Computed values

Within GGA-PBE, monoclinic NiTaHf2Si4 (Pm) is found to have a density of states within about 0.2 eV of the Fermi energy of 0.445 states/eV per atom.
Within r2SCAN+rVV10, CdI2-type VTe2 (+1% uniaxial strain along [0001]) is found to have a density of states within about 0.2 eV of the Fermi energy of 0.638 states/eV per atom, a ⟨vF⟩ of 2.640 10⁵ m/s, a near-EF spin polarization of 71.59 % and a largest local magnetic moment (spin contribution) of 1.512 Bohr magnetons.
Within GGA-PBE, orthorhombic NbZrHfN3 (Imm2) is found to have a density of states within about 0.2 eV of the Fermi energy of 0.309 states/eV per atom.
orthorhombic TiTaSi2 (Cmmm) (-3% biaxial strain in the (001) plane) was studied in r2SCAN meta-GGA, where its density of states within about 0.2 eV of the Fermi energy equals 0.464 states/eV per atom.
Within PBE+D3(BJ), trigonal TiSSe (P-3m1) (-2% uniaxial strain along [1-100]) is found to have a density of states within about 0.2 eV of the Fermi energy of 0.282 states/eV per atom, an energy relative to the unstrained structure of 3.243 meV per atom and a uniaxial stress σ (positive in tension) of -2.510 GPa.
Within GGA-PBEsol, orthorhombic ordered Ta0.2Nb0.8N (Amm2) is found to have a density of states within about 0.2 eV of the Fermi energy of 0.102 states/eV per atom.
Within r2SCAN+rVV10, SnSeTe (P3m1) is found to have a density of states within about 0.2 eV of the Fermi energy of 0.490 states/eV per atom and a ⟨vF⟩ of 6.967 10⁵ m/s.
orthorhombic FeNaH4 (Cmmm) was studied in DFT-LDA, where its density of states within about 0.2 eV of the Fermi energy equals 0.444 states/eV per atom, its near-EF spin polarization equals -86.40 % and its largest local magnetic moment (spin contribution) equals 1.722 Bohr magnetons.
Within DFT-LDA, orthorhombic InNi2Sb (Pmn21) (-3% uniaxial strain along [001]) is found to have a density of states within about 0.2 eV of the Fermi energy of 0.419 states/eV per atom, an energy relative to the unstrained structure of 2.287 meV per atom and a uniaxial stress σ (positive in tension) of -1.233 GPa.
hexagonal WHfN2 (P-6m2) (+2% biaxial strain in the (10-10) plane) was studied in GGA-PBE, where its density of states within about 0.2 eV of the Fermi energy equals 0.141 states/eV per atom.
Within GGA-PBE, cubic NbAlPbLaO6 (F-43m) (-4.5% biaxial strain in the (001) plane) is found to have a density of states within about 0.2 eV of the Fermi energy of 0.456 states/eV per atom, an energy relative to the unstrained structure of 49.34 meV per atom and an average in-plane stress (tensile positive) of -16.02 GPa.
Within PW91, orthorhombic PtCo2Si6 (Immm) is found to have a density of states within about 0.2 eV of the Fermi energy of 0.289 states/eV per atom.
Within GGA-PBEsol, hexagonal Ni2La2I (P-6m2) (-2.25% biaxial strain in the (11-20) plane) is found to have a density of states within about 0.2 eV of the Fermi energy of 0.933 states/eV per atom and an energy relative to the unstrained structure of 5.411 meV per atom.
Within PBEsol+U, hexagonal GaGdMg (P-62m) (remark: doubtful) is found to have a density of states within about 0.2 eV of the Fermi energy of 0.296 states/eV per atom and a near-EF spin polarization of 20.12 %.
Within GGA-PBE, nickeline (NiAs) (P63/mmc) (at 5 GPa) is found to have a density of states within about 0.2 eV of the Fermi energy of 0.563 states/eV per atom, a ⟨vF⟩ of 5.456 10⁵ m/s, an isotropically averaged Drude plasma energy of 6.535 eV, an ωp (basal plane) of 6.494 eV, an ωp ∥ c of 6.618 eV and a bulk resistivity × MFP, directional mean of 8.264 10⁻¹⁶ Ω m².
Within r2SCAN+rVV10, rhombohedral WSi4C5 (R3m) is found to have a density of states within about 0.2 eV of the Fermi energy of 0.168 states/eV per atom.